compound, symmetry, method, formation energy [eV/atom], experimental value
monoclinic LaNbO₄, -, r²SCAN, -3.42, -
monoclinic Ta₂MoN₅, P2₁/c, r²SCAN, -0.93, -
monoclinic FeTa₂O₇, Cm, r²SCAN, -2.51, -
monoclinic Ta₇BiP, C2/m, r2SCAN+rVV10, -0.28, -
YCoHfN3, C2/m, r²SCAN, -1.36, -
monoclinic S, C2/c, r2SCAN+D4, 0.05, "S (monoclinic, P21/c): formation enthalpy 0.3 kJ/mol (relative to orthorhombic S)"
3R-LaCuO₂, -, r2SCAN+rVV10, -2.50, -
Ta6NbBi, Pmm2, r²SCAN, 0.04, -